1. InGaZnO₄ in the amorphous state, O atom (bonded to 2 In and 1 Ga; 3.59 Å from the defect) at an O vacancy (charge +2; the missing O was bonded to 2 In and 2 Zn; nearest metals Zn at 2.2 Å, In at 2.3 Å, In at 2.4 Å, Zn at 2.5 Å and Zn at 3.4 Å): r²SCAN (remark: not checked against measurements; a learned potential made the glass; without the cell's charged background, about 0.2 eV higher per unit of positive charge; with the core hole its sign may differ) initial-state ΔBE(O 1s) vs. the O mean in the defect-free film -0.43 eV, change in the atom's initial-state O 1s binding energy on introducing the defect 0.16 eV